formula & system & theory & remark & result \\
\hline
clean RuAl(110) surface & N atom (in C11H22HfN3; bonded to 2 C and Hf, and to Ru of the surface) of reacted HfCp(NMe2)3 (split into C11H22HfN3 (on Al and Ru) and H (on Ru)), adsorbed at an areal density of 1.00/nm² & PBEsol ΔSCF on r2SCAN+rVV10 geometries & its lab check passed, but had no case like this; other products may be lower & Fermi-referenced N 1s XPS binding energy calibrated to a single measured peak 398.46 eV \\
gaseous 1,2,4-triazole & N atom (bonded to H, C and N), isolated molecule & PBEsol ΔSCF on r2SCAN+rVV10 geometries & - & N 1s core ionization energy (vacuum-level reference, calibrated using one measured peak) 407.70 eV; N 1s XPS peak shift in binding energy, referenced to N with 3 bonded H neighbours in NH$_3$ vapour 2.18 eV \\
adsorbate-free W (110) facet & N atom (in C5H15N2Si; bonded to 2 C and Si) of reacted SiMe2(NMe2)2 (split into C5H15N2Si (on W) and CH3 (on W)), adsorbed at an areal density of 0.88/nm² & RPBE ΔSCF on r2SCAN+rVV10 geometries & its lab check passed, but had no case like this; other products may be lower & Fermi-referenced N 1s XPS binding energy calibrated to a single measured peak 398.31 eV \\
β-Si3N4(0001) with 6.0 NH2 and 6.0 NH per nm² & surface N atom (bonded to 2 Si, and to Si of the adsorbate; 1.3 Å below the adsorbate-free surface's top heavy atom) beside the adsorbed product of the step N-H* + N-SiH(NMe2)2* → (N)2SiH(NMe2)* + HNMe2 (earlier: SiH(NMe2)3 binds at N-H and loses NMe2 as HNMe2), coverage 0.67 per nm² & r2SCAN ΔSCF on r2SCAN+rVV10 geometries & its lab check passed, but had no case like this; the product may have lower forms & N 1s XPS peak position on a binding-energy scale zeroed at the adsorbate-free surface's vacuum level and calibrated with one measured line 400.79 eV; N 1s binding energy shift relative to the substrate peak 0.37 eV; N 1s XPS shift due to initial-state effects, measured from the substrate's own peak 0.33 eV; core-hole screening contribution to the N 1s BE shift relative to the substrate signal 0.04 eV \\